DFT results

r2SCAN meta-GGA gives In5Mg3Ba2 (P-4m2) a width of the hyperbolic frequency range of 0.00 eV and an average interband ε₂ between 800 and 2500 nm of 28.